First-principles data

O adatom on β-Si3N4(0001) bearing 6.0 OH and 6.0 NH groups per nm², coverage 0.67 per nm²
functional: ωB97M-V//r²SCAN+rVV10
remark: not checked against measurements; the surface is metastable, as it has a lower form; a bond of the surface opens
adsorption energy (negative if bound): -2.38 eV
adsorption energy (against half a free O2 molecule): 0.29 eV

H2O adsorbed on Ru(0001) precovered with 1.9 (EtCp) per nm², 1.59 nm² cell
functional: optB88-vdW//rev-vdW-DF2
remark: the same calculation in rev-vdW-DF2 missed its lab check on clean surfaces
adsorption energy (negative if bound): -0.49 eV

adsorbed SiH4 on Ir(111) with preadsorbed F at 7.8 atoms/nm², 1.03 nm² cell
functional: rev-vdW-DF2
remark: this method missed its lab check on clean surfaces; an adsorbed state may be short-lived; only a state on top of the layer, and a chemisorbed one may have been missed; it may split as it lands
adsorption energy (negative if bound): -0.15 eV

ZnEt2 adsorbed on amorphous SiO2 with 2.1 OSiMe3 and 2.1 OH per nm², coverage 0.69 per nm², intact
functional: RPBE-D3//r²SCAN+rVV10
remark: not checked against measurements; one small patch, and a learned potential made the glass; the surface is metastable, as it has a lower form
adsorption energy (negative if bound): -0.77 eV

CH3Cl adsorbed on Al-terminated RuAl(100)
functional: optB88-vdW//rev-vdW-DF2
remark: the same calculation in rev-vdW-DF2 missed its lab check
adsorption energy (negative if bound): -0.40 eV
formation energy (against CH4(g), HCl(g) and H2(g)): 0.42 eV

TiCl4 adsorbed on hydroxylated rutile SnO2(110), with 4.7 terminal OH and 4.7 bridging OH per nm², coverage 0.78 per nm², intact
functional: RPA+rSE@PBEsol//r²SCAN+rVV10
remark: not checked against measurements; depends on the slab's thickness
adsorption energy (negative if bound): -1.14 eV

SiF4 adsorbed on Mo(321)
functional: rev-vdW-DF2
remark: this method missed its lab check
adsorption energy (negative if bound): -0.28 eV
formation energy (against HF(g), SiH4(g) and H2(g)): -5.43 eV

HfCl4 on CH3-terminated Si(111), all top-layer Si dangling bonds capped by CH3, coverage 0.87 per nm², intact
functional: RPBE-D3//r²SCAN+rVV10
remark: not checked against measurements
adsorption energy (negative if bound): -0.36 eV

MoO2Cl2 on a GaN(0001) slab with OH on three out of four top Ga atoms and H2O on the others, coverage 0.95 per nm², intact
functional: ωB97M-V//r²SCAN+rVV10
remark: not checked against measurements; the slab has an unscreened polarization field; the surface is metastable, as it has a lower form; a bond of the surface opens
adsorption energy (negative if bound): -1.20 eV

SiH4 on clean TaC(100), coverage 0.78 per nm², intact
functional: vdW-DF2
remark: the same calculation in r2SCAN+rVV10 missed its lab check
adsorption energy (negative if bound): -0.18 eV

ring-closed CH2CH2CH2CH2CHCH adsorbed on the silicon-terminated (110) face of Mo5Si3
functional: RPBE//rev-vdW-DF2
remark: the same calculation in rev-vdW-DF2 missed its lab check
adsorption energy (negative if bound): -0.33 eV
formation energy (against CH4(g) and H2(g)): 5.70 eV

NO adsorbed on bare Si0.5Ge0.5(100), with buckled dimers (p(2×2)), coverage 0.82 per nm², intact
functional: rev-vdW-DF2//r²SCAN+rVV10
remark: the same calculation in r2SCAN+rVV10 missed its lab check; one random arrangement of the alloy; at best metastable, as a reacted form is lower in r2SCAN+rVV10; a bond of the surface opens
adsorption energy (negative if bound): -1.43 eV

chlorine atom adsorbed on the clean (110) facet of NiAl, coverage 1.08 per nm²
functional: vdW-DF2
remark: the same calculation in r2SCAN+rVV10 missed its lab check
adsorption energy (negative if bound): -3.01 eV
adsorption energy (against half a free Cl2 molecule): -1.87 eV

adsorption structure of PH3 on bare, non-hydroxylated α-MoO3(010), coverage 0.77 per nm², intact
functional: rev-vdW-DF2//r²SCAN+rVV10
remark: not checked against measurements
adsorption energy (negative if bound): -0.61 eV

WOCl4 adsorbed on single-layer MoS2 without a substrate, coverage 0.72 per nm², intact
functional: r²SCAN+rVV10
remark: not checked against measurements
adsorption energy (negative if bound): -0.53 eV

HI adsorbed on bare Rh(111), coverage 1.01 per nm², intact
functional: RPBE
remark: the same calculation in r2SCAN+rVV10 missed its lab check; at best metastable, as a reacted form is lower in r2SCAN+rVV10
adsorption energy (negative if bound): -0.18 eV

Cl2 on the Ge(100)-(2×1):H surface, one H on every dimer atom, coverage 0.78 per nm², intact
functional: r²SCAN+rVV10
remark: not checked against measurements; at best metastable, as a reacted form is lower in r2SCAN+rVV10
adsorption energy (negative if bound): -0.31 eV

SiHF3 adsorbed on tetragonal MoSi2(110) with mixed Mo/Si termination
functional: r²SCAN+rVV10//rev-vdW-DF2
remark: the same calculation in rev-vdW-DF2 missed its lab check
adsorption energy (negative if bound): -1.20 eV
formation energy (against HF(g), SiH4(g) and H2(g)): -5.35 eV

iPrOH adsorbed on bare monoclinic HfO2(-111), coverage 0.76 per nm², intact
functional: rev-vdW-DF2//r²SCAN+rVV10
adsorption energy (negative if bound): -1.47 eV

NF3 adsorbed on OH-terminated amorphous InGaZnO4 (6.9 OH nm⁻²), coverage 0.86 per nm², intact
functional: rev-vdW-DF2//r²SCAN+rVV10
remark: not checked against measurements; one small patch, and a learned potential made the glass; the surface is metastable, as it has a lower form; at best metastable, as a reacted form is lower in r2SCAN+rVV10
adsorption energy (negative if bound): -0.23 eV

trisilylamine adsorbed on bare α-Al2O3(0001), coverage 0.73 per nm², intact
functional: ωB97M-V//r²SCAN+rVV10
remark: not checked against measurements; at best metastable, as a reacted form is lower in r2SCAN+rVV10
adsorption energy (negative if bound): -2.04 eV

H2 on Cu(111)
functional: rev-vdW-DF2
remark: this method missed its lab check
adsorption energy (negative if bound): -0.04 eV

MgCp2 adsorbed on AlN(0001), with NH2 on three in four of the top Al atoms and NH3 on the rest, coverage 1.00 per nm², intact
functional: ωB97M-V//r²SCAN+rVV10
remark: not checked against measurements; the slab has an unscreened polarization field
adsorption energy (negative if bound): -0.61 eV

1,3-dimethylimidazol-2-ylidene adsorbed on bare monoclinic WO3(001), coverage 0.92 per nm², intact
functional: rev-vdW-DF2//r²SCAN+rVV10
remark: a self-trapped state could be lower; the gap nearly closes, so it's sensitive to the cell and method
adsorption energy (negative if bound): -2.98 eV